Calculated properties

At the r²SCAN ΔSCF level, a Zn atom (neighbours O at 1.90, 1.91 and 1.93 Å; nearest metal Zn at 3.09 Å; 2.34 Å from the defect) at an O vacancy (charge +2; the missing O was bonded to 4 Zn; nearest metals Zn at 1.9 Å, Zn at 2.3 Å, Zn at 2.3 Å, Zn at 2.6 Å and Zn at 3.1 Å) in amorphous oxide of In and Zn in the atomic ratio 1:5 (remark: not checked against measurements; a learned potential made the glass; without the cell's charged background, about 0.2 eV higher per unit of positive charge) shows a Zn 2p binding energy relative to the average for zinc in the defect-free film of 0.60 eV. At the LAK ΔSCF on r²SCAN geometries level, a Zn atom (with a share of the trapped electrons; neighbours O at 1.95, 1.96 and 2.37 Å; nearest metal Zn at 2.58 Å; 3.72 Å from the defect) at an O vacancy holding one H (charge -1; as H on metal; the missing O was bonded to 2 Ga and 2 Zn; nearest metals Ga at 1.8 Å, Ga at 2.2 Å, Zn at 2.4 Å, Zn at 2.6 Å and Zn at 2.9 Å) in amorphous In-Ga-Zn oxide (In:Ga:Zn = 1:3:6) (remark: not checked against measurements; a learned potential made the glass; metals trap two of the electrons, and in HSE06 such forms are almost never as stable as charge +1; without the cell's charged background, about 0.2 eV higher per unit of positive charge) shows a Zn 2p binding energy relative to the average for zinc in the defect-free film of 0.03 eV. At the LAK ΔSCF on r²SCAN geometries level, a Zn atom (neighbours O at 1.97, 1.98, 2.16 and 2.33 Å; H at 1.68 Å; nearest metal Zn at 2.85 Å; 1.68 Å from the defect) at interstitial H (charge -1; as H on metal; nearest metals Zn at 1.7 Å, Zn at 1.9 Å, Zn at 2.1 Å, Ga at 2.7 Å and Zn at 2.7 Å) in underdense amorphous InGaZnO4 of density 5.53 g/cm³ (remark: not checked against measurements; a learned potential made the glass; usually not the lowest form at this charge; without the cell's charged background, about 0.2 eV higher per unit of positive charge) shows a Zn 2p binding energy relative to the average for zinc in the defect-free film of -0.27 eV. At the LAK ΔSCF on r²SCAN geometries level, a Zn atom (neighbours O at 1.90, 1.94, 1.97 and 1.98 Å; nearest metal Zn at 2.81 Å) in amorphous oxide of Ga and Zn in the atomic ratio 5:1 (melt-quench model no. 1, without defects) (remark: not checked against measurements; a learned potential made the glass) shows a Zn 2p binding energy relative to the average for zinc in the defect-free film of -0.57 eV. At the LAK ΔSCF on r²SCAN geometries level, a Zn atom (neighbours O at 1.97, 1.99 and 2.05 Å; H at 1.63 Å; nearest metal Zn at 2.85 Å; 1.63 Å from the defect) at an O vacancy holding two H (charge 0; as two H on metals; the missing O was bonded to 1 In, 1 Ga and 2 Zn; nearest metals Zn at 2.0 Å, Zn at 2.0 Å, Ga at 2.5 Å, In at 2.8 Å and Zn at 3.1 Å) in amorphous 2:1:2 indium-gallium-zinc oxide (remark: not checked against measurements; a learned potential made the glass; includes a lasting rearrangement of the glass) shows a Zn 2p binding energy relative to the average for zinc in the defect-free film of 0.65 eV. According to r²SCAN ΔSCF, a Zn atom (with a share of the trapped electrons; neighbours O at 1.93, 2.08 and 2.14 Å; nearest metal Ga at 2.41 Å; 3.67 Å from the defect) at interstitial H (charge -1; as a hydroxyl; nearest metals Ga at 2.4 Å, Zn at 2.4 Å, Ga at 2.7 Å, Ga at 2.8 Å and Ga at 2.8 Å) in amorphous oxide of Ga and Zn in the atomic ratio 1:1 (remark: not checked against measurements; a learned potential made the glass; metals trap two of the electrons, and in HSE06 such forms are almost never as stable as charge +1; includes a lasting rearrangement of the glass; without the cell's charged background, about 0.2 eV higher per unit of positive charge) has a Zn 2p binding energy relative to the average for zinc in the defect-free film of -0.42 eV. According to LAK ΔSCF on r²SCAN geometries, a Zn atom (with a share of the trapped electrons; neighbours O at 2.00, 2.01 and 2.04 Å; nearest metal Ga at 2.36 Å; 4.55 Å from the defect) at interstitial H (charge -1; as a hydroxyl; nearest metals Ga at 2.3 Å, Ga at 2.5 Å, Ga at 2.6 Å, Zn at 3.1 Å and Zn at 3.1 Å) in amorphous oxide of Ga and Zn in the atomic ratio 1:2 (remark: not checked against measurements; a learned potential made the glass; metals trap two of the electrons, and in HSE06 such forms are almost never as stable as charge +1; without the cell's charged background, about 0.2 eV higher per unit of positive charge) has a Zn 2p binding energy relative to the average for zinc in the defect-free film of -0.42 eV. At the r²SCAN ΔSCF level, a Zn atom (with a share of the trapped electrons; neighbours O at 1.91, 2.12 and 2.13 Å; nearest metal Zn at 2.39 Å; 4.11 Å from the defect) at interstitial H (charge -1; as a hydroxyl; nearest metals Zn at 2.3 Å, Zn at 2.4 Å, Zn at 2.8 Å, Zn at 2.8 Å and In at 2.8 Å) in amorphous 5:1:6 indium-gallium-zinc oxide (remark: not checked against measurements; a learned potential made the glass; it may ionize in a larger cell; metals trap two of the electrons, and in HSE06 such forms are almost never as stable as charge +1; includes a lasting rearrangement of the glass; without the cell's charged background, about 0.2 eV higher per unit of positive charge) shows a Zn 2p binding energy relative to the average for zinc in the defect-free film of 0.35 eV. According to PBEsol ΔSCF on r²SCAN geometries, a nearest-neighbor As(Si)–Zn(Si) pair in Si (charge -1, atom: Zn with 3 Si at 2.34 Å and 1 As at 2.46 Å, part of the defect) (remark: such values missed their lab check, which had only other elements; one k-point can split like atoms by about 0.3 eV) has a Zn 2p core-level binding energy shift relative to substitutional Zn on the Si site in charge state -2 of 0.48 eV. According to LAK ΔSCF on r²SCAN geometries, a Zn atom (neighbours O at 1.91, 1.91, 1.93 and 2.13 Å; nearest metal Zn at 2.71 Å) in amorphous In-Ga-Zn oxide (In:Ga:Zn = 1:1:4) (defect-free, quenched sample 4) (remark: not checked against measurements; a learned potential made the glass) has a Zn 2p binding energy relative to the average for zinc in the defect-free film of -0.01 eV. According to HSE06 ΔSCF on r²SCAN geometries, a Zn atom (with a share of the trapped electrons; neighbours O at 1.93, 2.13 and 2.35 Å; nearest metal In at 2.79 Å; 1.62 Å from the defect) at an O vacancy (charge 0; the missing O was bonded to 3 In and 1 Zn; nearest metals Zn at 1.6 Å, In at 2.0 Å, In at 2.2 Å, In at 2.4 Å and In at 3.6 Å) in amorphous 5:1:3 indium-gallium-zinc oxide (remark: not checked against measurements; a learned potential made the glass; it may ionize in a larger cell) has a Zn 2p binding energy relative to the average for zinc in the defect-free film of 0.08 eV. According to LAK ΔSCF on r²SCAN geometries, a Zn atom (neighbours O at 2.01, 2.01, 2.02, 2.13 and 2.43 Å; nearest metal Ga at 3.01 Å; 2.42 Å from the defect) at interstitial H (charge +1; as a hydroxyl; nearest metals Zn at 2.4 Å, In at 2.6 Å, Ga at 2.6 Å, In at 2.7 Å and In at 2.8 Å) in amorphous 10:1:1 indium-gallium-zinc oxide (remark: not checked against measurements; a learned potential made the glass; without the cell's charged background, about 0.2 eV higher per unit of positive charge) has a Zn 2p binding energy relative to the average for zinc in the defect-free film of 0.48 eV. According to LAK ΔSCF on r²SCAN geometries, a Zn atom (neighbours O at 1.89, 1.92, 2.05 and 2.32 Å; nearest metal Zn at 2.83 Å; 2.7 Å from the defect) at an O vacancy (charge +2; the missing O was bonded to 1 In and 3 Zn; nearest metals Zn at 1.9 Å, In at 2.6 Å, Zn at 2.7 Å, Zn at 2.7 Å and Zn at 3.1 Å) in amorphous oxide of In and Zn in the atomic ratio 1:3 (remark: not checked against measurements; a learned potential made the glass; without the cell's charged background, about 0.2 eV higher per unit of positive charge) has a Zn 2p binding energy relative to the average for zinc in the defect-free film of -0.04 eV. According to LAK ΔSCF on r²SCAN geometries, a Zn atom (neighbours O at 1.90, 1.91 and 1.92 Å; nearest metal Zn at 2.92 Å) in amorphous oxide of In and Zn in the atomic ratio 1:2 (melt-quench model no. 2, without defects) (remark: not checked against measurements; a learned potential made the glass) has a Zn 2p binding energy relative to the average for zinc in the defect-free film of 0.64 eV. At the LAK ΔSCF on r²SCAN geometries level, a Zn atom (neighbours O at 1.94, 1.96 and 2.00 Å; H at 1.68 Å; nearest metal Zn at 3.06 Å; 1.68 Å from the defect) at an O vacancy holding one H (charge +1; as H on metal; the missing O was bonded to 3 In and 1 Zn; nearest metals Zn at 1.7 Å, In at 2.2 Å, In at 2.5 Å, In at 2.6 Å and In at 3.4 Å) in amorphous 3:1:2 indium-gallium-zinc oxide (remark: not checked against measurements; a learned potential made the glass; includes a lasting rearrangement of the glass; without the cell's charged background, about 0.2 eV higher per unit of positive charge) shows a Zn 2p binding energy relative to the average for zinc in the defect-free film of 0.40 eV. According to r²SCAN ΔSCF, a Zn atom (neighbours O at 1.90, 1.94, 1.95 and 2.10 Å; nearest metal Zn at 2.92 Å) in amorphous 1:1:2 indium-gallium-zinc oxide (melt-quench model no. 1, without defects) (remark: not checked against measurements; a learned potential made the glass) has a Zn 2p binding energy relative to the average for zinc in the defect-free film of 0.05 eV. At the LAK ΔSCF on r²SCAN geometries level, a Zn atom (neighbours O at 1.84, 1.87 and 1.91 Å; nearest metal Zn at 3.02 Å; 3.52 Å from the defect) at interstitial H (charge +1; as a hydroxyl; nearest metals Zn at 2.3 Å, Zn at 2.5 Å, In at 2.6 Å, Zn at 2.9 Å and In at 2.9 Å) in amorphous oxide of In and Zn in the atomic ratio 1:1 (remark: not checked against measurements; a learned potential made the glass; without the cell's charged background, about 0.2 eV higher per unit of positive charge) shows a Zn 2p binding energy relative to the average for zinc in the defect-free film of 0.55 eV. At the LAK ΔSCF on r²SCAN geometries level, a Zn atom (neighbours O at 1.96, 2.00, 2.07 and 2.16 Å; H at 1.72 Å; nearest metal Zn at 2.81 Å; 1.72 Å from the defect) at interstitial H (charge -1; as H on metal; nearest metals Zn at 1.7 Å, Zn at 1.8 Å, In at 2.1 Å, In at 3.1 Å and In at 3.3 Å) in amorphous 2:1:1 indium-gallium-zinc oxide (remark: not checked against measurements; a learned potential made the glass; usually not the lowest form at this charge; without the cell's charged background, about 0.2 eV higher per unit of positive charge) shows a Zn 2p binding energy relative to the average for zinc in the defect-free film of -0.09 eV. According to r²SCAN ΔSCF, a Zn atom (neighbours O at 1.96, 2.03, 2.04 and 2.07 Å; nearest metal Zn at 3.05 Å; 2.4 Å from the defect) at interstitial H (charge +1; as a hydroxyl; nearest metals Zn at 2.4 Å, Zn at 2.4 Å, Zn at 2.6 Å, Zn at 2.8 Å and Zn at 2.8 Å) in amorphous oxide of Ga and Zn in the atomic ratio 1:5 (remark: not checked against measurements; a learned potential made the glass; includes a lasting rearrangement of the glass; without the cell's charged background, about 0.2 eV higher per unit of positive charge) has a Zn 2p binding energy relative to the average for zinc in the defect-free film of 0.65 eV. According to PBEsol ΔSCF on HSE06 geometries, a Zn atom (bonded to 3 O at 1.92 to 2.00 Å; 6.2 Å into the amorphous InGa3Zn2O8 from the interface) in a stack of non-crystalline Al2O3 layer over a non-crystalline InGa3Zn2O8 underlayer (remark: atoms' shifts narrowly missed their lab check; one small model of the interface) has a Zn 2p CLS vs. mean BE inside a-InGa3Zn2O8 of 0.65 eV, an initial-state ΔBE(Zn 2p) vs. mean line in the a-InGa3Zn2O8 interior of 0.63 eV and a core-hole screening contribution to the Zn 2p shift with respect to the average line in the interior of the amorphous InGa3Zn2O8 of 0.02 eV. At the r²SCAN ΔSCF level, Ta on Zn's site in wurtzite ZnO (P63mc) (charge +3, atom: Zn with 3 O at 1.90 Å, 5.4 Å from the defect) (remark: such values missed their lab check, which had only other elements) shows a Zn 2p binding energy shift with respect to the pristine bulk of 1.66 eV, a Zn 2p BE shift due to initial-state effects, relative to the perfect lattice of 1.83 eV and a core-hole screening component of the zinc 2p XPS chemical shift vs. the defect-free crystal of -0.17 eV. According to r²SCAN ΔSCF on HSE06 geometries, a Zn atom (bonded to 4 O at 1.96 to 2.02 Å; 2.2 Å from the defect's centre; 1.5 Å into the amorphous In3GaZn2O8 from the interface) at an O vacancy (charge +2; 1.6 Å into the amorphous In3GaZn2O8 from the interface) in a stack of amorphous HfO2 on amorphous In3GaZn2O8 (remark: atoms' shifts narrowly missed their lab check; one small model of the interface; includes a wider rearrangement of the stack) has a Zn 2p binding energy shift relative to the average inside the defect-free amorphous In3GaZn2O8 of 0.78 eV. According to r²SCAN ΔSCF, a Zn atom (neighbours O at 1.95, 1.99, 2.01 and 2.19 Å; nearest metal Zn at 2.77 Å; 2.56 Å from the defect) at an O vacancy (charge +2; the missing O was bonded to 2 In, 1 Ga and 1 Zn; nearest metals Ga at 2.0 Å, In at 2.1 Å, In at 2.5 Å, Zn at 2.6 Å and Zn at 3.2 Å) in amorphous 4:2:3 indium-gallium-zinc oxide (remark: not checked against measurements; a learned potential made the glass; without the cell's charged background, about 0.2 eV higher per unit of positive charge) has a Zn 2p binding energy relative to the average for zinc in the defect-free film of 0.96 eV. According to r²SCAN ΔSCF on HSE06 geometries, a Zn atom (bonded to 1 N at 1.93 Å and 3 O at 1.99 to 2.18 Å; bonded to the added N; 2.1 Å into the amorphous InGaZnO4 from the interface) at N on O's site with added H (charge 0; 0.6 Å into the amorphous InGaZnO4 from the interface) in a stack of amorphous InGaZnO4 capped with amorphous SiO2 (model no. 2) (remark: atoms' shifts narrowly missed their lab check; one small model of the interface) has a Zn 2p binding energy shift relative to the average inside the defect-free amorphous InGaZnO4 of 0.50 eV. According to LAK ΔSCF on r²SCAN geometries, a Zn atom (neighbours O at 1.91, 1.94, 1.99 and 2.02 Å; nearest metal In at 3.08 Å) in amorphous 2:2:1 indium-gallium-zinc oxide (melt-quench model no. 3, without defects) (remark: not checked against measurements; a learned potential made the glass) has a Zn 2p binding energy relative to the average for zinc in the defect-free film of 0.18 eV. According to r²SCAN ΔSCF, a Zn atom (with a share of the trapped electrons; neighbours O at 2.01, 2.03 and 2.05 Å; nearest metal In at 2.70 Å; 3.5 Å from the defect) at interstitial H (charge -1; as a hydroxyl; nearest metals Ga at 2.3 Å, Ga at 2.4 Å, Ga at 2.5 Å, In at 2.5 Å and In at 2.8 Å) in amorphous 2:3:1 indium-gallium-zinc oxide (remark: not checked against measurements; a learned potential made the glass; it may ionize in a larger cell; metals trap two of the electrons, and in HSE06 such forms are almost never as stable as charge +1; without the cell's charged background, about 0.2 eV higher per unit of positive charge) has a Zn 2p binding energy relative to the average for zinc in the defect-free film of -0.60 eV. At the r²SCAN ΔSCF level, a Zn atom (neighbours O at 1.95, 2.02, 2.03, 2.10 and 2.33 Å; nearest metal Ga at 2.80 Å) in amorphous 1:4:1 indium-gallium-zinc oxide (melt-quench model no. 2, without defects) (remark: not checked against measurements; a learned potential made the glass) shows a Zn 2p binding energy relative to the average for zinc in the defect-free film of 0.09 eV.